Task: estimate the HISS result for a chlorine-for-carbon substitution in 3C-SiC (F4̄3m, No. 216) (total magnetic moment 0 μB for q = +3 and 1 μB for q = +2) (remark: this method missed its lab check).
Answer: trap level E_t − E_v (+3/+2) 1.91 eV and trap depth E_c − E_t (+3/+2) 0.84 eV

Q: What does r2SCAN+rVV10 on r2SCAN geometries give for an excess Ir atom in non-crystalline Si₄O₅N₂ (mean of per-cell minimum-energy sites) (remark: not checked against measurements; a learned potential made the glass)?
A: The trap level E_t − E_v (+2/+1) is 0.01 eV, the trap level E_t − E_v (+1/0) is 1.13 eV and the trap level E_t − E_v (0/−1) is 2.73 eV.

Task: estimate the HSE06 result for a silicon–nitrogen defect pair (Si_{Ge}–N_{Ge}) in Ge (lowest-energy structure taken separately for each charge).
Answer: trap level E_t − E_v (+1/0) 0.04 eV, dε(+1/0)/dP, referenced to the VBM 41 meV/GPa and shift per unit pressure of the (+1/0) trap depth measured from the conduction band edge, E_C − E_T 10 meV/GPa

Task: estimate the DD-r2SCAN result for a nickel-for-yttrium substitution in cubic Y₂O₃ (yttrium site having 6 oxygen neighbours, mean distance 2.28 Å, excess of spin-up over spin-down worth 1 μB at charge -2 and 0 μB at charge -3, charge -2 relaxed to a metastable form) (remark: it has rearranged away from the named sites).
Answer: trap level E_t − E_v (−2/−3) 6.27 eV and trap depth E_c − E_t (−2/−3) 0.55 eV

Q: What does DD-RSH-CAM give for an antimony-for-sulfur substitution in Ge₄Se₃S (P1̄, No. 2) (atomically ordered alloy) (remark: may be too deep; this method missed its lab check)?
A: The trap level E_t − E_v (0/−1) is 0.37 eV and the trap depth E_c − E_t (0/−1) is 1.04 eV.

Task: estimate the r2SCAN+rVV10 with HSE06 band edges + a hydrogenic model with r2SCAN's band mass result for a nitrogen-for-tellurium substitution in CdTe (remark: spin-orbit coupling matters here, and is left out; this method missed its lab check).
Answer: trap level E_t − E_v (0/−1) 0.07 eV and trap depth E_c − E_t (0/−1) 1.50 eV
Experimentally, CdTe (F-43m) has a defect level above the valence band of 0.056 eV (for N, shallow acceptor, Te site) and a defect level above the valence band of 57 meV (for N, acceptor, Te site, hole concentration 2.75e17 cm-3, C-V and photoluminescence).

Q: What does DD-r2SCAN give for a nickel-for-zirconium substitution in monoclinic ZrO₂ (P2₁/c, No. 14) (total magnetic moment 2 μB for q = 0 and 1 μB for q = -1) (remark: the same atoms are lower as another defect)?
A: The trap level E_t − E_v (0/−1) is 1.49 eV and the trap depth E_c − E_t (0/−1) is 4.52 eV.

Task: estimate the DD-r2SCAN result for an indium–aluminum defect pair (In_{Si}–Al_{Si}) in Si (total magnetic moment 0 μB for q = 0 and 1 μB for q = -1).
Answer: trap level E_t − E_v (0/−1) 0.56 eV and trap depth E_c − E_t (0/−1) 0.59 eV

Q: What does r2SCAN give for a hydrogen–fluorine defect pair (Hᵢ–Fᵢ) in GaN (overall spin moment 1 μB when the defect charge is +1, 0 μB when it is 0, metastable arrangement when it is 0) (remark: the same atoms are lower as another defect; one charge would lose its carrier to a band; this method missed its lab check)?
A: The trap level E_t − E_v (+1/0) is -0.17 eV and the trap depth E_c − E_t (+1/0) is 2.53 eV.

Q: What does r2SCAN give for a titanium-for-zinc substitution in zincblende ZnS (F4̄3m, No. 216) (total magnetic moment 0 μB for q = +2 and 1 μB for q = +1) (remark: this method missed its lab check)?
A: The trap level E_t − E_v (+2/+1) is 0.53 eV and the trap depth E_c − E_t (+2/+1) is 2.18 eV.

Q: What does r2SCAN give for a lithium–beryllium defect pair (Li_{Al}–Be_{Al}) in AlN (lowest-energy structure taken separately for each charge) (remark: the spin is unsure; not checked against measurements)?
A: The trap level E_t − E_v (0/−1) is 0.53 eV, the dε(0/-1)/dP, referenced to the VBM is -2 meV/GPa and the shift per unit pressure of the (0/-1) trap depth measured from the conduction band edge, E_C − E_T is 44 meV/GPa.

Q: What does r2SCAN give for a magnesium–carbon defect pair (Mg_{B}–C_{N}) in BN (F4̄3m, No. 216) (lowest-energy structure taken separately for each charge) (remark: not checked against measurements)?
A: The trap level E_t − E_v (0/−1) is 1.08 eV, the dε(0/-1)/dP, referenced to the VBM is 5 meV/GPa and the shift per unit pressure of the (0/-1) trap depth measured from the conduction band edge, E_C − E_T is -1 meV/GPa.

Task: estimate the r2SCAN with HSE06 band edges + a polaron self-interaction correction result for Gd on Hf's site in HfZrO4 (P21) (an ordered alloy) (remark: the carriers may be the host's own; a charge may not be stable; the host's gap may be too narrow; the carriers probably lie mostly on the host's atoms; this method missed its lab check; 4f levels left out).
Answer: trap level E_t − E_v (+1/0) 0.60 eV and trap depth E_c − E_t (+1/0) 5.10 eV

Task: estimate the HSE06 result for La on Hf's site in HfSiO4 (I41/amd) (net spin 1 μB at charge 0 and 0 μB at charge -1).
Answer: trap level E_t − E_v (0/−1) 0.53 eV and trap depth E_c − E_t (0/−1) 6.71 eV

Task: estimate the HSE06 result for a manganese interstitial in corundum-type Ga₂O₃ (remark: a lower state may be missing; less sure for a partly filled d or f shell; the host's gap may be too narrow; this method missed its lab check).
Answer: trap level E_t − E_v (+4/+3) 1.73 eV, trap depth E_c − E_t (+4/+3) 2.90 eV, trap level E_t − E_v (+3/+2) 2.69 eV, trap depth E_c − E_t (+3/+2) 1.95 eV, trap level E_t − E_v (+2/+1) 4.24 eV and trap depth E_c − E_t (+2/+1) 0.40 eV

Task: estimate the HSE06 result for a hydrogen–germanium defect pair (Hᵢ–Ge_{C}) in diamond (C) (overall spin moment 1 μB when the defect charge is 0, 0 μB when it is -1, metastable arrangement when it is 0) (remark: the pair isn't bound at some charges).
Answer: trap level E_t − E_v (0/−1) 3.88 eV and trap depth E_c − E_t (0/−1) 1.42 eV

Task: estimate the DD-r2SCAN result for a nitrogen-for-oxygen substitution in ferroelectric orthorhombic HfO₂ (3-fold Hf-coordinated O site, mean distance 2.10 Å, total magnetic moment 0 μB for q = +1 and 1 μB for q = 0).
Answer: trap level E_t − E_v (+1/0) 1.94 eV and trap depth E_c − E_t (+1/0) 4.93 eV

Task: estimate the r2SCAN with HSE06 band edges result for a boron-for-zinc substitution in MgZn₃Se₄ (P4̄3m, No. 215) (atomically ordered alloy) (remark: a charge may not be stable; the host's gap may be too narrow; this method missed its lab check).
Answer: trap level E_t − E_v (+1/−1) 2.60 eV and trap depth E_c − E_t (+1/−1) 0.04 eV

Task: estimate the DD-r2SCAN result for a vacancy–germanium defect pair (v_{O}–Ge_{Si}) in α-quartz SiO₂ (total magnetic moment 0 μB for q = 0 and 1 μB for q = -1) (remark: the same atoms are lower as another defect).
Answer: trap level E_t − E_v (0/−1) 8.78 eV and trap depth E_c − E_t (0/−1) 1.80 eV

Task: estimate the r2SCAN with HSE06 band edges result for C on Se's site in MgZn7Se8 (F-43m) (an ordered alloy, on the 16e site with 3 Zn + 1 Mg neighbours at a mean 2.47 Å) (remark: the host's gap may be too narrow).
Answer: trap level E_t − E_v (+1/−1) 0.40 eV, trap depth E_c − E_t (+1/−1) 2.10 eV, trap level E_t − E_v (−1/−2) 1.88 eV and trap depth E_c − E_t (−1/−2) 0.62 eV

Task: estimate the r2SCAN with HSE06 band edges result for an indium-for-silicon substitution in zircon (ZrSiO₄) (remark: the carriers may be the host's own; a charge may not be stable; the host's gap may be too narrow; the carriers probably lie mostly on the host's atoms; this method missed its lab check).
Answer: trap level E_t − E_v (+3/+2) 0.32 eV and trap depth E_c − E_t (+3/+2) 6.13 eV

Q: What does HISS give for a hydrogen–oxygen defect pair (Hᵢ–O_{N}) in β-Si₃N₄ (P6₃/m, No. 176) (nitrogen site having 3 silicon neighbours, mean distance 1.73 Å, excess of spin-up over spin-down worth 1 μB at charge -1 and 0 μB at charge -2, charge -2 relaxed to a metastable form) (remark: one charge is never the lowest (negative U); the pair isn't bound at some charges; this method missed its lab check)?
A: The trap level E_t − E_v (−1/−2) is 6.07 eV and the trap depth E_c − E_t (−1/−2) is 0.55 eV.

Task: estimate the DD-RSH-CAM result for a platinum interstitial in B3 AlP (remark: a lower state may be missing; spin-orbit coupling matters here, and is left out; less sure for a partly filled d or f shell; this method missed its lab check).
Answer: trap level E_t − E_v (+1/0) 0.61 eV and trap depth E_c − E_t (+1/0) 1.88 eV

Task: estimate the HISS result for a strontium-for-lanthanum substitution in rhombohedral LaAlO₃ (R3̄c, No. 167) (total magnetic moment 2 μB for q = +1 and 1 μB for q = 0) (remark: this method missed its lab check).
Answer: trap level E_t − E_v (+1/0) 0.46 eV and trap depth E_c − E_t (+1/0) 5.70 eV

Q: What does HSE06 give for a molybdenum interstitial in GaAs (lowest-energy structure taken separately for each charge)?
A: The trap level E_t − E_v (+1/0) is 0.86 eV, the dε(+1/0)/dP, referenced to the VBM is -15 meV/GPa and the shift per unit pressure of the (+1/0) trap depth measured from the conduction band edge, E_C − E_T is 132 meV/GPa.

Q: What does HSE06 give for a nickel-for-boron substitution in cubic BAs (total magnetic moment 3 μB for q = 0 and 2 μB for q = -1)?
A: The trap level E_t − E_v (0/−1) is 0.58 eV and the trap depth E_c − E_t (0/−1) is 1.25 eV.

Task: estimate the r2SCAN with HSE06 band edges result for a chromium-for-yttrium substitution in YAG (Y₃Al₅O₁₂) (Ia3̄d, No. 230) (remark: less sure for a partly filled d or f shell; the carriers may be the host's own; a charge may not be stable; the host's gap may be too narrow; this method missed its lab check).
Answer: trap level E_t − E_v (+2/+1) 0.57 eV and trap depth E_c − E_t (+2/+1) 5.69 eV

Q: What does HSE06 give for a boron-for-oxygen substitution in B-Ta₂O₅ (Wyckoff position 8f, coordinated by 2 Ta at 1.92 Å on average) (remark: an unsure finite-size correction; the host's gap is unsure)?
A: The trap level E_t − E_v (+5/+3) is 3.57 eV and the trap depth E_c − E_t (+5/+3) is 1.18 eV.

Q: What does DD-RSH-CAM give for a tungsten interstitial in cristobalite-like GeSe₂ (I4̄2d, No. 122) (remark: a lower state may be missing; spin-orbit coupling matters here, and is left out; less sure for a partly filled d or f shell; this method missed its lab check)?
A: The trap level E_t − E_v (−3/−4) is 2.48 eV and the trap depth E_c − E_t (−3/−4) is 0.37 eV.

Task: estimate the r2SCAN result for a bismuth-for-tin substitution in rutile SnO₂ (lowest-energy structure taken separately for each charge) (remark: not checked against measurements).
Answer: trap level E_t − E_v (0/−1) 1.72 eV, dε(0/-1)/dP, referenced to the VBM 39 meV/GPa and shift per unit pressure of the (0/-1) trap depth measured from the conduction band edge, E_C − E_T 15 meV/GPa

Task: estimate the HSE06 result for a hydrogen–carbon defect pair (Hᵢ–C_{O}) in alpha-Al₂O₃ (R3̄c, No. 167) (total magnetic moment 0 μB for q = +1 and 1 μB for q = 0).
Answer: trap level E_t − E_v (+1/0) 2.57 eV and trap depth E_c − E_t (+1/0) 5.55 eV

Q: What does HSE06 give for a sodium interstitial in α-MoTe₂ (remark: a lower state may be missing; a less sure level; this method missed its lab check)?
A: The trap level E_t − E_v (+1/0) is 1.10 eV and the trap depth E_c − E_t (+1/0) is 0.11 eV.